DFT results

formula  symmetry  case  method  remark  result
TlYTe4  P4/nbm  temperature: 300, mass of: Tl, mass: 39.0  Boltzmann equation in the hybrid HSE06, with Tl's mass set to 39  -  average lattice thermal conductivity at 300 K from the Boltzmann transport equation (HSE06, mass of one element changed) 0.97 W/m·K; largest principal value of the HSE06 BTE lattice thermal conductivity tensor at 300 K after mass substitution on one element 1.29 W/m·K; smallest eigenvalue of κ_lat (HSE06, phonon BTE, T = 300 K, one element's mass altered) 0.31 W/m·K; HSE06 BTE anisotropy factor of κ_lat (max/min over directions) at T = 300 K with the mass of one atomic species changed 4.13; mean lattice thermal conductivity κl at 300 K from HSE06 Boltzmann transport, with all elements monoisotopic and one assigned a different mass 0.97 W/m·K; average fractional linewidth Γ/ω at T = 300 K from the HSE06 phonon BTE with a fictitious mass for one atomic species 3.69 %
Cu2CdSnSeS3  Cm  temperature: 300, mass of: Sn, mass: 27.0  Boltzmann equation in the hybrid HSE06, with Sn's mass set to 27  -  average lattice thermal conductivity at 300 K from the Boltzmann transport equation (HSE06, mass of one element changed) 4.38 W/m·K; largest principal value of the HSE06 BTE lattice thermal conductivity tensor at 300 K after mass substitution on one element 4.88 W/m·K; smallest eigenvalue of κ_lat (HSE06, phonon BTE, T = 300 K, one element's mass altered) 4.09 W/m·K; HSE06 BTE anisotropy factor of κ_lat (max/min over directions) at T = 300 K with the mass of one atomic species changed 1.20; mean lattice thermal conductivity κl at 300 K from HSE06 Boltzmann transport, with all elements monoisotopic and one assigned a different mass 4.44 W/m·K; average fractional linewidth Γ/ω at T = 300 K from the HSE06 phonon BTE with a fictitious mass for one atomic species 3.63 %
CdS  P6_3mc  temperature: 300, mass of: Cd, mass: 200.6  Boltzmann equation in the hybrid HSE06, with Cd's mass set to 200.6  -  average lattice thermal conductivity at 300 K from the Boltzmann transport equation (HSE06, mass of one element changed) 8.92 W/m·K; largest principal value of the HSE06 BTE lattice thermal conductivity tensor at 300 K after mass substitution on one element 9.17 W/m·K; smallest eigenvalue of κ_lat (HSE06, phonon BTE, T = 300 K, one element's mass altered) 8.43 W/m·K; HSE06 BTE anisotropy factor of κ_lat (max/min over directions) at T = 300 K with the mass of one atomic species changed 1.09; mean lattice thermal conductivity κl at 300 K from HSE06 Boltzmann transport, with all elements monoisotopic and one assigned a different mass 9.30 W/m·K; average fractional linewidth Γ/ω at T = 300 K from the HSE06 phonon BTE with a fictitious mass for one atomic species 1.02 %
BeGeP2  I-42d  temperature: 300, mass of: Be, mass: 112.4  Boltzmann equation in the hybrid HSE06, with Be's mass set to 112.4  -  average lattice thermal conductivity at 300 K from the Boltzmann transport equation (HSE06, mass of one element changed) 47.01 W/m·K; largest principal value of the HSE06 BTE lattice thermal conductivity tensor at 300 K after mass substitution on one element 47.23 W/m·K; smallest eigenvalue of κ_lat (HSE06, phonon BTE, T = 300 K, one element's mass altered) 46.56 W/m·K; HSE06 BTE anisotropy factor of κ_lat (max/min over directions) at T = 300 K with the mass of one atomic species changed 1.01; mean lattice thermal conductivity κl at 300 K from HSE06 Boltzmann transport, with all elements monoisotopic and one assigned a different mass 48.89 W/m·K; average fractional linewidth Γ/ω at T = 300 K from the HSE06 phonon BTE with a fictitious mass for one atomic species 0.30 %
CaVO2  R-3m  temperature: 300, mass of: Ca, mass: 6.9  Boltzmann equation in the hybrid HSE06, with Ca's mass set to 6.9  without scattering by spins  average lattice thermal conductivity at 300 K from the Boltzmann transport equation (HSE06, mass of one element changed) 27.82 W/m·K; largest principal value of the HSE06 BTE lattice thermal conductivity tensor at 300 K after mass substitution on one element 29.65 W/m·K; smallest eigenvalue of κ_lat (HSE06, phonon BTE, T = 300 K, one element's mass altered) 24.15 W/m·K; HSE06 BTE anisotropy factor of κ_lat (max/min over directions) at T = 300 K with the mass of one atomic species changed 1.23; mean lattice thermal conductivity κl at 300 K from HSE06 Boltzmann transport, with all elements monoisotopic and one assigned a different mass 27.91 W/m·K; κ_lat(300 K) along the a axis from the BTE with HSE06 force constants and mass substitution on one element 29.65 W/m·K
VO  Pmmn  temperature: 300, mass of: O, mass: 32.0  Boltzmann equation in the hybrid HSE06, with O's mass set to 32  without scattering by spins  average lattice thermal conductivity at 300 K from the Boltzmann transport equation (HSE06, mass of one element changed) 63.43 W/m·K; largest principal value of the HSE06 BTE lattice thermal conductivity tensor at 300 K after mass substitution on one element 76.72 W/m·K; smallest eigenvalue of κ_lat (HSE06, phonon BTE, T = 300 K, one element's mass altered) 52.41 W/m·K; HSE06 BTE anisotropy factor of κ_lat (max/min over directions) at T = 300 K with the mass of one atomic species changed 1.46; mean lattice thermal conductivity κl at 300 K from HSE06 Boltzmann transport, with all elements monoisotopic and one assigned a different mass 63.60 W/m·K; κ_lat(300 K) along the a axis from the BTE with HSE06 force constants and mass substitution on one element 76.72 W/m·K
GePN3  P2_1  temperature: 300, mass of: Ge, mass: 118.7  Boltzmann equation in the hybrid HSE06, with Ge's mass set to 118.7  -  average lattice thermal conductivity at 300 K from the Boltzmann transport equation (HSE06, mass of one element changed) 51.41 W/m·K; largest principal value of the HSE06 BTE lattice thermal conductivity tensor at 300 K after mass substitution on one element 59.15 W/m·K; smallest eigenvalue of κ_lat (HSE06, phonon BTE, T = 300 K, one element's mass altered) 43.90 W/m·K; HSE06 BTE anisotropy factor of κ_lat (max/min over directions) at T = 300 K with the mass of one atomic species changed 1.35; mean lattice thermal conductivity κl at 300 K from HSE06 Boltzmann transport, with all elements monoisotopic and one assigned a different mass 56.37 W/m·K; average fractional linewidth Γ/ω at T = 300 K from the HSE06 phonon BTE with a fictitious mass for one atomic species 0.49 %
Ca3Ga2P4  C2/c  temperature: 300, mass of: Ga, mass: 27.0  Boltzmann equation in the hybrid HSE06, with Ga's mass set to 27  -  average lattice thermal conductivity at 300 K from the Boltzmann transport equation (HSE06, mass of one element changed) 2.01 W/m·K; largest principal value of the HSE06 BTE lattice thermal conductivity tensor at 300 K after mass substitution on one element 2.17 W/m·K; smallest eigenvalue of κ_lat (HSE06, phonon BTE, T = 300 K, one element's mass altered) 1.71 W/m·K; HSE06 BTE anisotropy factor of κ_lat (max/min over directions) at T = 300 K with the mass of one atomic species changed 1.27; mean lattice thermal conductivity κl at 300 K from HSE06 Boltzmann transport, with all elements monoisotopic and one assigned a different mass 2.02 W/m·K; average fractional linewidth Γ/ω at T = 300 K from the HSE06 phonon BTE with a fictitious mass for one atomic species 2.66 %
MgMnTe2  P-4m2  temperature: 300, mass of: Mg, mass: 112.4  Boltzmann equation in the hybrid HSE06, with Mg's mass set to 112.4  without scattering by spins  average lattice thermal conductivity at 300 K from the Boltzmann transport equation (HSE06, mass of one element changed) 7.81 W/m·K; largest principal value of the HSE06 BTE lattice thermal conductivity tensor at 300 K after mass substitution on one element 8.12 W/m·K; smallest eigenvalue of κ_lat (HSE06, phonon BTE, T = 300 K, one element's mass altered) 7.65 W/m·K; HSE06 BTE anisotropy factor of κ_lat (max/min over directions) at T = 300 K with the mass of one atomic species changed 1.06; mean lattice thermal conductivity κl at 300 K from HSE06 Boltzmann transport, with all elements monoisotopic and one assigned a different mass 8.00 W/m·K; κ_lat(300 K) along the a axis from the BTE with HSE06 force constants and mass substitution on one element 7.65 W/m·K
CdZn3O4  P3m1  temperature: 300, mass of: Cd, mass: 24.3  Boltzmann equation in the hybrid HSE06, with Cd's mass set to 24.3  -  average lattice thermal conductivity at 300 K from the Boltzmann transport equation (HSE06, mass of one element changed) 21.89 W/m·K; largest principal value of the HSE06 BTE lattice thermal conductivity tensor at 300 K after mass substitution on one element 24.16 W/m·K; smallest eigenvalue of κ_lat (HSE06, phonon BTE, T = 300 K, one element's mass altered) 17.35 W/m·K; HSE06 BTE anisotropy factor of κ_lat (max/min over directions) at T = 300 K with the mass of one atomic species changed 1.39; mean lattice thermal conductivity κl at 300 K from HSE06 Boltzmann transport, with all elements monoisotopic and one assigned a different mass 23.14 W/m·K; average fractional linewidth Γ/ω at T = 300 K from the HSE06 phonon BTE with a fictitious mass for one atomic species 1.34 %
AgCd2AlS4  I-42m  temperature: 300, grain: 20, mass of: Cd, mass: 200.6  Boltzmann equation in the hybrid HSE06, with Cd's mass set to 200.6  -  average lattice thermal conductivity at 300 K from the Boltzmann transport equation (HSE06, mass of one element changed) 2.94 W/m·K; largest principal value of the HSE06 BTE lattice thermal conductivity tensor at 300 K after mass substitution on one element 3.03 W/m·K; smallest eigenvalue of κ_lat (HSE06, phonon BTE, T = 300 K, one element's mass altered) 2.76 W/m·K; HSE06 BTE anisotropy factor of κ_lat (max/min over directions) at T = 300 K with the mass of one atomic species changed 1.10; mean lattice thermal conductivity κl at 300 K from HSE06 Boltzmann transport, with all elements monoisotopic and one assigned a different mass 2.97 W/m·K; average fractional linewidth Γ/ω at T = 300 K from the HSE06 phonon BTE with a fictitious mass for one atomic species 2.27 %
BaLa2ZnO5  I4/mcm  temperature: 300, mass of: Ba, mass: 40.0  Boltzmann equation in the hybrid HSE06, with Ba's mass set to 40  -  average lattice thermal conductivity at 300 K from the Boltzmann transport equation (HSE06, mass of one element changed) 2.25 W/m·K; largest principal value of the HSE06 BTE lattice thermal conductivity tensor at 300 K after mass substitution on one element 2.39 W/m·K; smallest eigenvalue of κ_lat (HSE06, phonon BTE, T = 300 K, one element's mass altered) 2.18 W/m·K; HSE06 BTE anisotropy factor of κ_lat (max/min over directions) at T = 300 K with the mass of one atomic species changed 1.10; mean lattice thermal conductivity κl at 300 K from HSE06 Boltzmann transport, with all elements monoisotopic and one assigned a different mass 2.25 W/m·K; average fractional linewidth Γ/ω at T = 300 K from the HSE06 phonon BTE with a fictitious mass for one atomic species 4.05 %
TmCuTe2  R-3m  temperature: 300, grain: 20, mass of: Cu, mass: 109.0  Boltzmann equation in the hybrid HSE06, with Cu's mass set to 109  -  average lattice thermal conductivity at 300 K from the Boltzmann transport equation (HSE06, mass of one element changed) 2.01 W/m·K; largest principal value of the HSE06 BTE lattice thermal conductivity tensor at 300 K after mass substitution on one element 2.28 W/m·K; smallest eigenvalue of κ_lat (HSE06, phonon BTE, T = 300 K, one element's mass altered) 1.88 W/m·K; HSE06 BTE anisotropy factor of κ_lat (max/min over directions) at T = 300 K with the mass of one atomic species changed 1.21; mean lattice thermal conductivity κl at 300 K from HSE06 Boltzmann transport, with all elements monoisotopic and one assigned a different mass 2.02 W/m·K; average fractional linewidth Γ/ω at T = 300 K from the HSE06 phonon BTE with a fictitious mass for one atomic species 3.50 %
chalcopyrite LiInTe2  I-42d  temperature: 300, mass of: Li, mass: 107.9  Boltzmann equation in the hybrid HSE06, with Li's mass set to 107.9  -  average lattice thermal conductivity at 300 K from the Boltzmann transport equation (HSE06, mass of one element changed) 2.86 W/m·K; largest principal value of the HSE06 BTE lattice thermal conductivity tensor at 300 K after mass substitution on one element 3.37 W/m·K; smallest eigenvalue of κ_lat (HSE06, phonon BTE, T = 300 K, one element's mass altered) 2.60 W/m·K; HSE06 BTE anisotropy factor of κ_lat (max/min over directions) at T = 300 K with the mass of one atomic species changed 1.29; mean lattice thermal conductivity κl at 300 K from HSE06 Boltzmann transport, with all elements monoisotopic and one assigned a different mass 2.91 W/m·K; average fractional linewidth Γ/ω at T = 300 K from the HSE06 phonon BTE with a fictitious mass for one atomic species 1.55 %
CaFeOSe  Pnma  temperature: 300, mass of: Se, mass: 16.0  Boltzmann equation in the hybrid HSE06, with Se's mass set to 16  without scattering by spins  average lattice thermal conductivity at 300 K from the Boltzmann transport equation (HSE06, mass of one element changed) 6.20 W/m·K; largest principal value of the HSE06 BTE lattice thermal conductivity tensor at 300 K after mass substitution on one element 7.17 W/m·K; smallest eigenvalue of κ_lat (HSE06, phonon BTE, T = 300 K, one element's mass altered) 4.90 W/m·K; HSE06 BTE anisotropy factor of κ_lat (max/min over directions) at T = 300 K with the mass of one atomic species changed 1.46; mean lattice thermal conductivity κl at 300 K from HSE06 Boltzmann transport, with all elements monoisotopic and one assigned a different mass 6.24 W/m·K; κ_lat(300 K) along the a axis from the BTE with HSE06 force constants and mass substitution on one element 6.52 W/m·K
Mg2InN  P63/mmc  temperature: 300, mass of: In, mass: 300.0  Boltzmann equation in the hybrid HSE06, with In's mass set to 300  without scattering by electrons; metallic, and in good metals electrons carry most of the heat; the lattice part leaves out scattering by electrons, so may be too high  average lattice thermal conductivity at 300 K from the Boltzmann transport equation (HSE06, mass of one element changed) 7.54 W/m·K; largest principal value of the HSE06 BTE lattice thermal conductivity tensor at 300 K after mass substitution on one element 10.37 W/m·K; smallest eigenvalue of κ_lat (HSE06, phonon BTE, T = 300 K, one element's mass altered) 1.86 W/m·K; HSE06 BTE anisotropy factor of κ_lat (max/min over directions) at T = 300 K with the mass of one atomic species changed 5.58; mean lattice thermal conductivity κl at 300 K from HSE06 Boltzmann transport, with all elements monoisotopic and one assigned a different mass 7.95 W/m·K; κ_lat(300 K) along the a axis from the BTE with HSE06 force constants and mass substitution on one element 10.37 W/m·K